Simulation summary

rhombohedral KBrF₆ (R3̄m), Na_{K} defect, sublattice concentration 1/8 | DFT (PBEsol) | substitution energy: 0.8 eV
Pd9CuBi2 (P4/mmm), Sb substituting for Bi, 1 in 4 | hybrid DFT (HSE06) | substitution energy: -0.6 eV
tetragonal Mg₂YPd₅ (I4/mmm), In_{Mg} defect, sublattice concentration 1/8 | DFT (r2SCAN) | substitution energy: 0.1 eV
tetragonal Ti₅Se₄ (I4/m), Fe_{Ti} defect (12-fold site), sublattice concentration 1/15 | r2SCAN+rVV10 | substitution energy: 0.8 eV
tetragonal CaAg₅F₈ (I4̄), Cu_{Ag} defect (4-fold site), sublattice concentration 1/10 | WC (remark: doubtful: it includes the strain energy of another functional's geometry) | substitution energy: -0.7 eV
cubic Mn₃Ge (Pm3̄m), Au_{Ge} defect, sublattice concentration 1/8 | DFT (r2SCAN) (remark: doubtful) | substitution energy: 0.2 eV
cubic perovskite SrFeO₃, vanadium atom occupying an iron lattice site, sublattice concentration 1/7 | hybrid DFT (HSE06) | substitution energy: -4.9 eV
CdAs4 (P21/c), Pb substituting for As (4-fold site), 1 in 24 | hybrid DFT (HSE06) (remark: doubtful: it includes the strain energy of another functional's geometry) | substitution energy: 0.8 eV
monoclinic Zn₃Ta₂O₈ (C2/c), Cu_{Zn} defect (site 2 of 2), sublattice concentration 1/6 | SevenNet-l3i5 (machine-learned potential) | substitution energy: 2.3 eV
trigonal TaMoCN (P3̄m1), P_{C} defect, sublattice concentration 1/8 | MS2 (remark: doubtful: it includes the strain energy of another functional's geometry) | substitution energy: 0.3 eV
tetragonal ordered PtCoSi₀.₅Ge₀.₅ (P4mm), Al_{Si} defect, sublattice concentration 1/4 | r2SCAN+rVV10 | substitution energy: 0.1 eV
orthorhombic Ga₂AlSb₃ (Pmm2), Cd_{Ga} defect (site 2 of 3), sublattice concentration 1/8 | MACE-MPA-0+D3(BJ) (machine-learned potential) | substitution energy: 0.5 eV
tetragonal InBi (P4/nmm), Hf_{In} defect, sublattice concentration 1/16 | r2SCAN+rVV10 (remark: doubtful) | substitution energy: 0.5 eV
orthorhombic Mg₂Cd₄SeTe₅ (Pmm2), Au_{Mg} defect (site 2 of 2), sublattice concentration 1/4 | DFT (r2SCAN) | substitution energy: 2.9 eV
tetragonal AgCd₂InS₄ (I4̄2m), Pb_{In} defect, sublattice concentration 1/5 | vdW-DF-cx (remark: doubtful: it includes the strain energy of another functional's geometry) | substitution energy: 1.4 eV
trigonal TaW₃Se₆Te₂ (P3m1), As_{Te} defect (next to 3 Ta), sublattice concentration 1/6 | DFT (r2SCAN) (remark: doubtful: it includes the strain energy of another functional's geometry) | substitution energy: 0.5 eV
monoclinic HfS₃ (P2₁/m), vanadium atom occupying a hafnium lattice site, sublattice concentration 1/8 | PET-OMat-S+D3(BJ) (machine-learned potential) | substitution energy: 2.8 eV
monoclinic Y₄GeBi₂Te (P2/m), Sb_{Te} defect, sublattice concentration 1/4 | optB88-vdW (remark: doubtful: it includes the strain energy of another functional's geometry) | substitution energy: 0.9 eV
tetragonal CoAg₂Al₂ (I4mm), Cd_{Al} defect (12-fold site), sublattice concentration 1/10 | DFT (r2SCAN) | substitution energy: 0.1 eV
tetragonal CeMo₂CSi₂ (P4/mmm), Al_{Si} defect, sublattice concentration 1/8 | BEEF-vdW | substitution energy: 0.6 eV
cubic ordered Mg₀.₇₅Zn₀.₂₅O (P4̄3m), N_{O} defect, sublattice concentration 1/16 | r2SCAN+D3(BJ) (remark: doubtful: it includes the strain energy of another functional's geometry) | substitution energy: 6.0 eV
Y2CS (R-3m), P substituting for C, 1 in 7 | DFT (LDA) (remark: doubtful: it includes the strain energy of another functional's geometry) | substitution energy: -2.5 eV
tetragonal ZrNi₂Si₂ (I4/mmm), Ir_{Ni} defect, sublattice concentration 1/10 | r2SCAN+rVV10 | substitution energy: -0.2 eV
rhombohedral ordered Sc₀.₄In₀.₄Al₀.₂N (R3̄m), Ti_{Sc} defect, sublattice concentration 1/8 | SevenNet-l3i5 (machine-learned potential) | substitution energy: 0.9 eV
cubic FeCo₂Ga (Fm3̄m), Sn_{Fe} defect, sublattice concentration 1/8 | DFT (PBEsol) | substitution energy: 1.0 eV
CaY2HfAs4 (P2/m), La substituting for Ca, 1 in 4 | DFT (PBEsol) | substitution energy: -0.6 eV
monoclinic NbVS₅ (P2₁/m), W_{V} defect, sublattice concentration 1/4 | HSE06+D3(BJ) (remark: doubtful: the cells may be in different spin or electronic states, so their differences needn't come from the stated change) | substitution energy: 0.1 eV
La2MoO6 (P21/c), V substituting for Mo, 1 in 4 | WC (remark: doubtful: it includes the strain energy of another functional's geometry) | substitution energy: 0.5 eV
trigonal Mo₂VSnS₈ (P3m1), Bi_{Mo} defect (site 1 of 2), sublattice concentration 1/6 | hybrid DFT (HSE06) (remark: doubtful: it includes the strain energy of another functional's geometry) | substitution energy: 4.9 eV
triclinic Ta₃Nb₃AsP₅ (P1), Ti_{Ta} defect (next to 4 As and 2 P), sublattice concentration 1/12 | BEEF-vdW | substitution energy: -0.5 eV
TaWMo3 (I4mm), Zr substituting for W, 1 in 5 | DFT (r2SCAN) | substitution energy: 0.1 eV
wollastonite-type CaGeO₃, Bi_{Ge} defect (site 2 of 3), sublattice concentration 1/6 | hybrid DFT (HSE06) | substitution energy: 4.4 eV